Calculated properties

Q: What does r²SCAN+U give for CaTiP2O6 (P2_1, monoclinic) (remark: the magnetic order is undecided)?
A: The largest atom-resolved magnetic moment is 0.70 μB, the spontaneous magnetization is 0.05 T and the energy of the lowest non-ferromagnetic order relative to the ferromagnetic state is -1 meV per magnetic atom.

Q: What does the RPA on formation and cohesion (on r²SCAN's orbitals) give for Co3AlO6 (R3) (remark: from ferromagnetic hcp Co)?
A: The ACFDT-RPA formation energy is -1.72 eV/atom.

Task: estimate the r²SCAN result for Nb$_{4}$C$_{3}$N (R-3m).
Answer: formation enthalpy -0.8 eV/atom

Q: What does r²SCAN give for Mg$_{2}$Sb$_{2}$O$_{7}$ (Fd-3m)?
A: The modulus of rigidity (G) is 104 GPa and the elastic modulus is 257 GPa.

Task: estimate the r²SCAN result for anti-CdCl2-type caesium oxide(01-18).
Answer: E$_{surf}$ 0.1 J/m^2

Task: estimate the r²SCAN+rVV10 result for MnRu$_{2}$Se$_{5}$ (Pca2$_{1}$).
Answer: net spin moment 0.0 μ_B/atom

Q: What does r²SCAN give for Fe$_{2}$Rh (I4/mmm)?
A: The formation enthalpy is -0.2 eV/atom.

Measurements on CaF2 (fluorite, Fm-3m) find a band gap of 12.0 eV.
Task: estimate the an optimally tuned hybrid result for calcium fluoride (CaF$_{2}$) (P4/nmm).
Answer: calculated energy gap 12.1 eV

Q: What does r²SCAN give for FeCo$_{2}$Pd$_{2}$Pt (Amm2)?
A: The formation enthalpy is -0.1 eV/atom.

Task: estimate the r²SCAN+U+rVV10 result for MgSbO(PO$_{4}$) (C2/c).
Answer: cell volume per atom 12 Å^3/atom

Q: What does r²SCAN give for HfNiH$_{3}$ (Cmcm)?
A: The mass per unit volume is 10.45 g/cc, the signed distance to the hull of all other phases (positive above) is -86 meV/atom, the cohesive energy is 4.04 eV/atom and the total density of states (TDOS) at E$_{F}$ is 0.22 per eV per atom.

Q: What does r²SCAN+U give for YCoMnF$_{7}$ (P2$_{1}$/c)?
A: The mass per unit volume is 4.48 g/cc and the signed distance to the hull of all other phases (positive above) is 15 meV/atom.